DFT results

- Ga2B3P5 (space group Imm2): PBEsol ρ 3.729 g cm⁻³, average nearest-neighbour interatomic distance 2.051 angstrom, unit-cell parameter a 3.415 angstrom, unit-cell edge length b 17.15 angstrom, lattice constant c 4.970 angstrom, mean B-site bond distance (CN = 4) 2.013 angstrom